DFT results

Compound & Space group & System & Functional & Remark & E_vac − EF [eV] \\
\hline
Sc₄RhGa₃ (110) surface & P4/mmm & thickness t = 11.6 Å & DFT (r2SCAN) & - & 3.99 \\
AgSbSe (010) surface & Pnma & thickness t = 10.7 Å & DFT (r2SCAN) & - & 4.92 \\
Y₄AsTe₃ (100) surface & I4/mmm & thickness t = 12.0 Å & r²SCAN+SOC & - & 3.02 \\
AsSeCl & P63mc & sheet, 5 layers & HISS & doubtful: the k-mesh, or the interpolation on it, may be too coarse & 7.91 \\
TiNbSi₄ (110) surface & C2/m & thickness t = 10.2 Å & MS-PBEl & - & 3.48 \\
Sc₃RuCo₂Sn₃ (101̄0) surface & P6̄2m & thickness t = 12.8 Å & vdW-DF2 & - & 3.71 \\
Fe₂CoPt₃ (110) surface & P2/m & thickness t = 9.2 Å & r²SCAN+rVV10 & - & 4.81 \\
AgCu8 & R-3 & (0001) surface, 12.5 Å film & SOGGA & - & 4.76 \\
Mg₅Pt₂ (001) surface & C2/c & thickness t = 11.2 Å & r²SCAN+D3(BJ)+SOC & - & 3.87 \\
Ba₆Pd₂Zn (112̄0) surface & P3̄1m & thickness t = 11.8 Å & DFT (r2SCAN) & - & 2.21 \\
Rh₂B & - & (001) film, ~8 Å thick, outermost Rh replaced by Ru & DFT (r2SCAN) & - & 5.02 \\
Ta₅Nb₂Co₆ (101̄1) surface & R3̄m & thickness t = 8.4 Å & HSE03 & - & 4.17 \\